Simulation summary

r2SCAN predicts that LaZn2Al5 in Immm has a reflectance (450 nm) of 69 %, a reflectance (550 nm) of 66 %, a reflectance (633 nm) of 65 % and a reflectance (650 nm) of 65 %.
r2SCAN+rVV10 predicts that Rb2LiGaCl6 in P-3m1 has a quadrupole coupling size (Li) of 0.053 MHz, a highest NQR line (Li) of 0.027 MHz, a field gradient Vzz (Ga) of -0.38 ×10²¹ V/m², a field gradient's asymmetry (Ga) of 0.00, a quadrupole coupling size (Ga) of 1.56 MHz and a highest NQR line (Ga) of 0.781 MHz.
r2SCAN predicts that Ir5MoTa4 in No. 123 has an interband ε2 (0.5 eV) of 34, an interband ε2 (0.75 eV) of 23, an interband ε2 (1 eV) of 14, an interband ε2 (1.25 eV) of 9.7, an interband ε2 (1.5 eV) of 10 and an interband ε2 (2 eV) of 19.
r2SCAN+rVV10 predicts that C17H17NO2S in P-1 has a field gradient Vzz (N) of -8.43 ×10²¹ V/m², a field gradient's asymmetry (N) of 0.16, a quadrupole coupling size (N) of 4.17 MHz, a highest NQR line (N) of 3.29 MHz, a field gradient Vzz (S) of 6.33 ×10²¹ V/m² and a field gradient's asymmetry (S) of 0.17.
r2SCAN gives Sn4Ni2Co in No. 12 a states at Fermi level with spin-orbit coupling of 0.50 per eV per atom.
r2SCAN predicts that NaAcTe2O8 in I-4 has a nearest neighbours (Te–O) of 1.83 Å, a nearest neighbours (Na–O) of 2.58 Å and a nearest neighbours (Ac–O) of 2.59 Å.
r2SCAN predicts that Bi2RhCoTi2 in No. 6 has a shear modulus of 52.1 GPa, a Young's modulus of 138 GPa, a Poisson ratio of 0.33, a density of 9.82 g/cm³, a hydrostatic bulk modulus of 136 GPa and a universal anisotropy index of 0.11.
r2SCAN predicts that BiSn4In5 in No. 123 has a bulk modulus of 47 GPa.
r2SCAN predicts that CaAuZn2Ga in Imm2 has a permittivity at 633 nm (ε1) of -18 and a permittivity at 633 nm (ε2) of 17.
r2SCAN gives Pt2Ca2O7 in No. 227 a plasma frequency of 1.42 eV, a rms Fermi velocity of 1.32 ×10⁵ m/s, a resistivity times mean free path of 40.0 ×10⁻¹⁶ Ω m² and a spin polarisation of current of -97 %.
r2SCAN predicts that GaIn3Sc6 in No. 11 has a formation energy of -0.47 eV per atom.
r2SCAN gives Ga8ZnMg2 in No. 123 a permittivity at 633 nm (ε1) of -41 and a permittivity at 633 nm (ε2) of 28.
r2SCAN+rVV10 shifted to the HSE06 gap predicts that PuIn2NaBr6 in No. 146 has a refractive index at long wavelengths of 1.89, an electronic permittivity of 3.57, a refractive index at 589 nm of 1.94, a birefringence at long wavelengths of 0.032, a birefringence at 589 nm of 0.036 and a Abbe number of 26.
r2SCAN predicts that Ba5Zn2(BO3)4F2 in C2/c has a mean Bader charge (Ba) of 1.65 e, a mean Bader charge (Zn) of 1.33 e, a mean Bader charge (B) of 2.39 e, a mean Bader charge (O) of -1.56 e and a mean Bader charge (F) of -0.85 e.
r2SCAN predicts that Pt8La3Ca in No. 160 has an interband ε2 (0.5 eV) of 52, an interband ε2 (0.75 eV) of 55, an interband ε2 (1 eV) of 44, an interband ε2 (1.25 eV) of 26, an interband ε2 (1.5 eV) of 29 and an interband ε2 (2 eV) of 20.
r2SCAN+rVV10 gives GeTe in No. 166 a field gradient Vzz (Ge) of -4.26 ×10²¹ V/m², a field gradient's asymmetry (Ge) of 0.00, a quadrupole coupling size (Ge) of 20.2 MHz, a highest NQR line (Ge) of 3.37 MHz, a field gradient Vzz (Te) of -11.2 ×10²¹ V/m² and a field gradient's asymmetry (Te) of 0.00.
r2SCAN gives NpCrIn2O8 in No. 65 an energy above hull of 50 meV/atom, a cohesive energy of 5.21 eV/atom, a density of 7.26 g/cm³ and a formation energy with spin-orbit coupling of -2.282 eV/atom.
r2SCAN+rVV10 predicts that BaCsPTe4 in No. 11 has a mean Bader charge (Cs) of 0.79 e, a mean Bader charge (Ba) of 1.42 e, a mean Bader charge (P) of -0.21 e and a mean Bader charge (Te) of -0.50 e.
r2SCAN+rVV10 gives SrGe2As2 in P42mc an electrons per atom (filled shells, Ge 4s) of 1.3, a band centre from the valence band top (filled shells, Ge 4s) of -9.64 eV, an electrons per atom (filled shells, Ge 4p) of 2.6, an electrons per atom (filled shells, As 4s) of 1.7, a band centre from the valence band top (filled shells, As 4s) of -10.90 eV and an electrons per atom (filled shells, As 4p) of 4.0.
r2SCAN+rVV10 gives PuYCs2S4 in No. 10 a nearest neighbours (Y–S) of 2.77 Å, a nearest neighbours (Pu–S) of 2.81 Å and a nearest neighbours (Cs–S) of 3.45 Å.
r2SCAN predicts that V2Bi24O41 in No. 16 has a distance to the next valence band of 0.29 eV.
r2SCAN predicts that Ir5Y6 in No. 71 has a shear modulus of 47.5 GPa, a Young's modulus of 125 GPa, a Poisson ratio of 0.32, a density of 10.5 g/cm³, a hydrostatic bulk modulus of 117 GPa and a universal anisotropy index of 0.14.
r2SCAN predicts that In2Au8Cu in No. 71 has a reflectance (450 nm) of 60 %, a reflectance (550 nm) of 65 %, a reflectance (633 nm) of 76 % and a reflectance (650 nm) of 78 %.
r2SCAN+rVV10 predicts that Ir2La4Te in No. 166 has an electrons per atom (filled shells, Te 5s) of 1.6, a band centre from the Fermi level (filled shells, Te 5s) of -11.27 eV, an electrons per atom (filled shells, Te 5p) of 4.5 and a band centre from the Fermi level (filled shells, Te 5p) of -2.93 eV.